Relaxed structures from a DFT study of Ti(N(CH3)2)Cl2 adsorbed on Si-terminated C49-TiSi2(021) (axes a < c < b)

They can include metastable forms and reference structures, such as a clean host or a free molecule. Learned potentials proposed many of the starting structures, and made any amorphous part.

A slab (C2Cl2H6NSi60Ti31), relaxed in rev-vdW-DF2 with the first 50 atoms held:
102
Lattice="11.7086 0 0 -1.6479 11.592 0 0 0 25" pbc="T T F"
Si 1.822 2.099 6
Si 10.859 4.418 6
Si 8.188 6.736 6
Si 5.517 9.055 6
Si 2.845 11.373 6
Si 8.806 2.053 6.371
Si 6.135 4.371 6.371
Si 3.464 6.689 6.371
Si 0.793 9.008 6.371
Si 9.83 11.326 6.371
Ti 7.108 0.096 7.026
Ti 4.437 2.414 7.026
Ti 1.766 4.732 7.026
Ti -0.906 7.051 7.026
Ti 8.132 9.369 7.026
Ti 11.299 2.226 7.299
Ti 8.627 4.544 7.299
Ti 5.956 6.863 7.299
Ti 3.285 9.181 7.299
Ti 0.614 11.499 7.299
Si 9.6 0.269 7.954
Si 6.929 2.587 7.954
Si 4.258 4.906 7.954
Si 1.586 7.224 7.954
Si -1.085 9.543 7.954
Si 4.876 0.222 8.325
Si 2.205 2.541 8.325
Si -0.466 4.859 8.325
Si 8.571 7.177 8.325
Si 5.9 9.496 8.325
Si 0.732 0.844 9.162
Si 9.77 3.162 9.162
Si 7.098 5.481 9.162
Si 4.427 7.799 9.162
Si 1.756 10.117 9.162
Si 7.717 0.797 9.533
Si 5.045 3.115 9.533
Si 2.374 5.434 9.533
Si -0.297 7.752 9.533
Si 8.74 10.07 9.533
Ti 3.347 1.158 10.188
Ti 0.676 3.477 10.188
Ti 9.713 5.795 10.188
Ti 7.042 8.114 10.188
Ti 4.371 10.432 10.188
Ti 10.209 0.97 10.46
Ti 7.538 3.289 10.46
Ti 4.866 5.607 10.46
Ti 2.195 7.926 10.46
Ti -0.476 10.244 10.46
Si 0.505 5.974 11.137
Si 9.541 8.294 11.137
Si 6.863 10.618 11.145
Si 5.844 1.333 11.153
Si 3.172 3.648 11.15
Si 1.089 1.304 11.463
Si 10.161 3.651 11.494
Si 7.518 5.965 11.507
Si 4.854 8.256 11.492
Si 2.166 10.537 11.467
Si 8.69 1.937 12.306
Si 6.047 4.272 12.313
Si 3.367 6.556 12.307
Si 0.699 8.888 12.367
Si 9.724 11.215 12.376
Si 1.24 4.179 12.848
Si 10.299 6.474 12.807
Si 7.639 8.79 12.799
Si 3.966 1.824 12.877
Si 4.964 11.097 12.879
Ti 0.549 11.43 13.198
Ti 11.195 2.203 13.274
Ti 8.585 4.506 13.33
Ti 5.922 6.82 13.33
Ti 3.276 9.07 13.276
Ti 6.475 2.076 13.581
Ti 3.802 4.369 13.573
Ti 1.123 6.694 13.616
Ti 10.164 9.012 13.603
Ti 7.492 11.329 13.629
Si 1.938 2.226 14.176
Si 2.943 11.469 14.291
Si -0.573 4.786 14.367
Si 8.505 7.104 14.358
Si 5.856 9.37 14.356
Si 8.886 2.164 14.62
Si 6.224 4.496 14.624
Si 3.558 6.77 14.622
Si 0.943 9.146 14.726
Si 9.979 11.512 14.728
Ti 0.628 11.368 15.996
N 4.511 0.042 16.144
H 4.801 2.161 16.098
Cl 2.115 2.318 16.406
H 3.042 9.544 16.565
H 6.208 1.211 16.675
C 5.105 1.289 16.688
C 3.421 10.504 16.936
H 4.524 10.499 16.869
H 4.779 1.442 17.73
Cl -0.053 10.543 17.965
H 3.12 10.622 17.988

A slab (C2Cl2H6NSi60Ti31), relaxed in rev-vdW-DF2 with the first 50 atoms held:
102
Lattice="11.7086 0 0 -1.6479 11.592 0 0 0 25" pbc="T T F"
Si 1.822 2.099 6
Si 10.859 4.418 6
Si 8.188 6.736 6
Si 5.517 9.055 6
Si 2.845 11.373 6
Si 8.806 2.053 6.371
Si 6.135 4.371 6.371
Si 3.464 6.689 6.371
Si 0.793 9.008 6.371
Si 9.83 11.326 6.371
Ti 7.108 0.096 7.026
Ti 4.437 2.414 7.026
Ti 1.766 4.732 7.026
Ti -0.906 7.051 7.026
Ti 8.132 9.369 7.026
Ti 11.299 2.226 7.299
Ti 8.627 4.544 7.299
Ti 5.956 6.863 7.299
Ti 3.285 9.181 7.299
Ti 0.614 11.499 7.299
Si 9.6 0.269 7.954
Si 6.929 2.587 7.954
Si 4.258 4.906 7.954
Si 1.586 7.224 7.954
Si -1.085 9.543 7.954
Si 4.876 0.222 8.325
Si 2.205 2.541 8.325
Si -0.466 4.859 8.325
Si 8.571 7.177 8.325
Si 5.9 9.496 8.325
Si 0.732 0.844 9.162
Si 9.77 3.162 9.162
Si 7.098 5.481 9.162
Si 4.427 7.799 9.162
Si 1.756 10.117 9.162
Si 7.717 0.797 9.533
Si 5.045 3.115 9.533
Si 2.374 5.434 9.533
Si -0.297 7.752 9.533
Si 8.74 10.07 9.533
Ti 3.347 1.158 10.188
Ti 0.676 3.477 10.188
Ti 9.713 5.795 10.188
Ti 7.042 8.114 10.188
Ti 4.371 10.432 10.188
Ti 10.209 0.97 10.46
Ti 7.538 3.289 10.46
Ti 4.866 5.607 10.46
Ti 2.195 7.926 10.46
Ti -0.476 10.244 10.46
Si 5.837 1.353 11.137
Si 3.187 3.659 11.143
Si 0.502 5.976 11.125
Si 9.539 8.291 11.145
Si 6.864 10.616 11.128
Si 1.145 1.327 11.512
Si 10.188 3.628 11.485
Si 7.483 5.931 11.511
Si 4.833 8.257 11.506
Si 2.171 10.591 11.508
Si 8.692 1.952 12.325
Si 3.369 6.547 12.321
Si 0.705 8.892 12.314
Si 9.729 11.23 12.322
Si 6.093 4.314 12.532
Si 3.895 1.799 12.781
Si 1.258 4.147 12.775
Si 10.316 6.476 12.807
Si 7.618 8.806 12.783
Si 4.94 11.113 12.771
Ti 11.227 2.186 13.316
Ti 8.687 4.496 13.31
Ti 3.249 9.116 13.316
Ti 0.554 11.431 13.322
Ti 5.9 6.888 13.376
Ti 6.417 2.012 13.626
Ti 3.753 4.339 13.649
Ti 1.157 6.687 13.585
Ti 10.187 9.046 13.6
Ti 7.478 11.35 13.608
Si 4.767 0.059 14.303
Si 2.033 2.415 14.301
Si -0.495 4.769 14.329
Si 5.797 9.448 14.308
Si 8.58 7.227 14.41
Si 8.829 2.201 14.638
Si 0.899 9.093 14.629
Si 9.9 11.446 14.637
Si 3.562 6.772 14.749
Si 7.297 5.483 15.175
Cl 5.024 3.231 15.618
Ti 5.148 5.438 16.356
N 3.692 6.93 16.625
H 5.118 8.495 16.785
H 2.187 5.453 16.907
H 3.43 8.993 17.078
C 4.166 8.183 17.236
C 2.507 6.412 17.342
H 1.665 7.121 17.252
H 4.317 8.028 18.316
H 2.754 6.268 18.406
Cl 5.659 5.277 18.535

A slab (C2Cl2H6NSi60Ti31), relaxed in rev-vdW-DF2 with the first 50 atoms held:
102
Lattice="11.7086 0 0 -1.6479 11.592 0 0 0 25" pbc="T T F"
Si 1.822 2.099 6
Si 10.859 4.418 6
Si 8.188 6.736 6
Si 5.517 9.055 6
Si 2.845 11.373 6
Si 8.806 2.053 6.371
Si 6.135 4.371 6.371
Si 3.464 6.689 6.371
Si 0.793 9.008 6.371
Si 9.83 11.326 6.371
Ti 7.108 0.096 7.026
Ti 4.437 2.414 7.026
Ti 1.766 4.732 7.026
Ti -0.906 7.051 7.026
Ti 8.132 9.369 7.026
Ti 11.299 2.226 7.299
Ti 8.627 4.544 7.299
Ti 5.956 6.863 7.299
Ti 3.285 9.181 7.299
Ti 0.614 11.499 7.299
Si 9.6 0.269 7.954
Si 6.929 2.587 7.954
Si 4.258 4.906 7.954
Si 1.586 7.224 7.954
Si -1.085 9.543 7.954
Si 4.876 0.222 8.325
Si 2.205 2.541 8.325
Si -0.466 4.859 8.325
Si 8.571 7.177 8.325
Si 5.9 9.496 8.325
Si 0.732 0.844 9.162
Si 9.77 3.162 9.162
Si 7.098 5.481 9.162
Si 4.427 7.799 9.162
Si 1.756 10.117 9.162
Si 7.717 0.797 9.533
Si 5.045 3.115 9.533
Si 2.374 5.434 9.533
Si -0.297 7.752 9.533
Si 8.74 10.07 9.533
Ti 3.347 1.158 10.188
Ti 0.676 3.477 10.188
Ti 9.713 5.795 10.188
Ti 7.042 8.114 10.188
Ti 4.371 10.432 10.188
Ti 10.209 0.97 10.46
Ti 7.538 3.289 10.46
Ti 4.866 5.607 10.46
Ti 2.195 7.926 10.46
Ti -0.476 10.244 10.46
Si 5.846 1.337 11.127
Si 3.174 3.651 11.131
Si 0.5 5.972 11.143
Si 9.534 8.293 11.131
Si 6.867 10.613 11.128
Si 1.137 1.325 11.522
Si 10.17 3.623 11.53
Si 7.518 5.949 11.521
Si 4.847 8.281 11.515
Si 2.174 10.601 11.515
Si 8.718 1.951 12.347
Si 6.039 4.259 12.322
Si 3.378 6.585 12.322
Si 0.702 8.908 12.322
Si 9.732 11.215 12.322
Si 3.933 1.818 12.802
Si 1.27 4.123 12.801
Si 10.27 6.474 12.801
Si 7.613 8.786 12.803
Si 4.956 11.106 12.799
Ti 5.914 6.806 13.339
Ti 3.242 9.132 13.331
Ti 0.563 11.45 13.339
Ti 11.237 2.157 13.385
Ti 8.568 4.474 13.386
Ti 6.479 2.042 13.587
Ti 3.789 4.359 13.613
Ti 1.132 6.7 13.592
Ti 10.148 9.001 13.613
Ti 7.476 11.339 13.588
Si 2.142 2.42 14.346
Si -0.54 4.774 14.287
Si 8.461 7.097 14.346
Si 4.815 0.133 14.358
Si 5.82 9.423 14.358
Si 6.207 4.458 14.635
Si 3.547 6.782 14.637
Si 0.873 9.103 14.637
Si 9.907 11.409 14.635
Si 8.836 2.091 14.833
Ti 10.291 3.77 16.388
N 8.922 2.193 16.725
H 10.425 0.698 16.948
H 7.242 3.487 16.948
H 8.759 0.151 17.296
H 6.918 1.764 17.295
C 9.469 0.991 17.397
C 7.658 2.578 17.396
Cl 0.439 3.126 17.419
Cl 9.41 5.524 17.422
H 9.633 1.207 18.464
H 7.851 2.768 18.464

A slab (C2Cl2H6NSi60Ti31), relaxed in rev-vdW-DF2 with the first 50 atoms held:
102
Lattice="11.7086 0 0 -1.6479 11.592 0 0 0 25" pbc="T T F"
Si 1.822 2.099 6
Si 10.859 4.418 6
Si 8.188 6.736 6
Si 5.517 9.055 6
Si 2.845 11.373 6
Si 8.806 2.053 6.371
Si 6.135 4.371 6.371
Si 3.464 6.689 6.371
Si 0.793 9.008 6.371
Si 9.83 11.326 6.371
Ti 7.108 0.096 7.026
Ti 4.437 2.414 7.026
Ti 1.766 4.732 7.026
Ti -0.906 7.051 7.026
Ti 8.132 9.369 7.026
Ti 11.299 2.226 7.299
Ti 8.627 4.544 7.299
Ti 5.956 6.863 7.299
Ti 3.285 9.181 7.299
Ti 0.614 11.499 7.299
Si 9.6 0.269 7.954
Si 6.929 2.587 7.954
Si 4.258 4.906 7.954
Si 1.586 7.224 7.954
Si -1.085 9.543 7.954
Si 4.876 0.222 8.325
Si 2.205 2.541 8.325
Si -0.466 4.859 8.325
Si 8.571 7.177 8.325
Si 5.9 9.496 8.325
Si 0.732 0.844 9.162
Si 9.77 3.162 9.162
Si 7.098 5.481 9.162
Si 4.427 7.799 9.162
Si 1.756 10.117 9.162
Si 7.717 0.797 9.533
Si 5.045 3.115 9.533
Si 2.374 5.434 9.533
Si -0.297 7.752 9.533
Si 8.74 10.07 9.533
Ti 3.347 1.158 10.188
Ti 0.676 3.477 10.188
Ti 9.713 5.795 10.188
Ti 7.042 8.114 10.188
Ti 4.371 10.432 10.188
Ti 10.209 0.97 10.46
Ti 7.538 3.289 10.46
Ti 4.866 5.607 10.46
Ti 2.195 7.926 10.46
Ti -0.476 10.244 10.46
Si 0.501 5.974 11.134
Si 9.537 8.294 11.127
Si 6.863 10.612 11.142
Si 5.855 1.338 11.154
Si 3.16 3.645 11.15
Si 1.13 1.304 11.475
Si 10.171 3.638 11.503
Si 7.509 5.958 11.522
Si 4.845 8.281 11.513
Si 2.161 10.574 11.493
Si 8.712 1.941 12.335
Si 6.043 4.245 12.313
Si 3.373 6.6 12.316
Si 0.699 8.888 12.322
Si 9.735 11.209 12.307
Si 3.98 1.837 12.835
Si 10.285 6.469 12.783
Si 7.626 8.783 12.802
Si 1.25 4.175 12.869
Si 4.949 11.102 12.867
Ti 11.272 2.17 13.303
Ti 5.906 6.818 13.348
Ti 3.238 9.133 13.341
Ti 0.553 11.439 13.274
Ti 8.564 4.493 13.36
Ti 3.793 4.407 13.542
Ti 1.121 6.691 13.604
Ti 10.164 9.001 13.6
Ti 7.51 11.33 13.603
Ti 6.537 2.029 13.671
Si 2.055 2.334 14.33
Si 4.624 0.039 14.35
Si -0.601 4.799 14.357
Si 8.508 7.098 14.365
Si 5.854 9.387 14.371
Si 9.026 2.214 14.636
Si 3.555 6.787 14.634
Si 0.883 9.115 14.641
Si 9.932 11.423 14.616
Si 6.161 4.485 14.653
Ti 4.508 2.446 15.666
Cl 6.608 1.38 16.168
N 2.378 2.361 16.153
H 2.007 4.457 16.291
H 2.529 0.258 16.492
C 1.766 3.533 16.831
H 0.669 3.41 16.864
C 2.112 1.155 16.968
H 1.024 1.012 17.101
Cl 4.872 3.698 17.538
H 2.161 3.611 17.853
H 2.571 1.285 17.962

A slab (C2Cl2H6NSi60Ti31), relaxed in rev-vdW-DF2 with the first 50 atoms held:
102
Lattice="11.7086 0 0 -1.6479 11.592 0 0 0 25" pbc="T T F"
Si 1.822 2.099 6
Si 10.859 4.418 6
Si 8.188 6.736 6
Si 5.517 9.055 6
Si 2.845 11.373 6
Si 8.806 2.053 6.371
Si 6.135 4.371 6.371
Si 3.464 6.689 6.371
Si 0.793 9.008 6.371
Si 9.83 11.326 6.371
Ti 7.108 0.096 7.026
Ti 4.437 2.414 7.026
Ti 1.766 4.732 7.026
Ti -0.906 7.051 7.026
Ti 8.132 9.369 7.026
Ti 11.299 2.226 7.299
Ti 8.627 4.544 7.299
Ti 5.956 6.863 7.299
Ti 3.285 9.181 7.299
Ti 0.614 11.499 7.299
Si 9.6 0.269 7.954
Si 6.929 2.587 7.954
Si 4.258 4.906 7.954
Si 1.586 7.224 7.954
Si -1.085 9.543 7.954
Si 4.876 0.222 8.325
Si 2.205 2.541 8.325
Si -0.466 4.859 8.325
Si 8.571 7.177 8.325
Si 5.9 9.496 8.325
Si 0.732 0.844 9.162
Si 9.77 3.162 9.162
Si 7.098 5.481 9.162
Si 4.427 7.799 9.162
Si 1.756 10.117 9.162
Si 7.717 0.797 9.533
Si 5.045 3.115 9.533
Si 2.374 5.434 9.533
Si -0.297 7.752 9.533
Si 8.74 10.07 9.533
Ti 3.347 1.158 10.188
Ti 0.676 3.477 10.188
Ti 9.713 5.795 10.188
Ti 7.042 8.114 10.188
Ti 4.371 10.432 10.188
Ti 10.209 0.97 10.46
Ti 7.538 3.289 10.46
Ti 4.866 5.607 10.46
Ti 2.195 7.926 10.46
Ti -0.476 10.244 10.46
Si 5.836 1.333 11.135
Si 3.168 3.649 11.136
Si 0.514 5.97 11.12
Si 9.544 8.296 11.137
Si 6.861 10.623 11.122
Si 1.138 1.296 11.513
Si 10.18 3.626 11.496
Si 7.479 5.918 11.502
Si 4.824 8.272 11.502
Si 2.155 10.585 11.515
Si 8.708 1.927 12.318
Si 6.014 4.232 12.324
Si 3.352 6.574 12.321
Si 0.676 8.883 12.306
Si 9.732 11.183 12.363
Si 3.91 1.82 12.813
Si 1.254 4.139 12.81
Si 10.347 6.427 12.806
Si 7.585 8.828 12.802
Si 4.945 11.091 12.796
Ti 11.248 2.197 13.311
Ti 8.589 4.438 13.327
Ti 5.86 6.808 13.328
Ti 3.234 9.127 13.322
Ti 0.574 11.431 13.359
Ti 6.457 2.028 13.608
Ti 3.774 4.366 13.611
Ti 1.111 6.701 13.588
Ti 10.169 8.964 13.624
Ti 7.466 11.326 13.594
Si 8.333 6.898 14.049
Si 4.795 0.107 14.334
Si 2.1 2.439 14.366
Si -0.526 4.744 14.374
Si 5.777 9.418 14.372
Si 8.884 2.135 14.642
Si 6.198 4.434 14.642
Si 3.528 6.789 14.642
Si 0.953 9.104 14.739
Si 9.96 11.59 14.693
Cl 9.272 8.066 16.041
Ti -1.021 9.911 16.304
N 0.969 9.323 16.621
H 1.638 11.336 16.772
H 0.471 7.269 16.876
H 2.879 10.107 17.141
C 1.81 10.362 17.25
H 2.109 7.717 17.425
C 1.058 8.053 17.376
H 1.558 10.44 18.318
Cl 10.135 10.786 18.288
H 0.681 8.197 18.402
